Computed values

According to r2SCAN+rVV10, one H2O molecule in amorphous organosilicate dielectric (SiCOH) containing one -CH3 group per silicon atom (simulated as Si22C22O33H66) (TS at the bottleneck of a single cell, center 1.65 Å from the nearest atom of the guest-free glass, closest contact d(H···H) = 2.07 Å) (remark: the glass is a bond-switching model; a lower path may be missing) has a net charge of the molecule from Bader analysis of -0.02 e, a longest intramolecular bond length of 0.971 angstrom, a maximum displacement magnitude among the glass matrix atoms of 1.27 angstrom and a distortion energy of the glass matrix of 0.22 eV.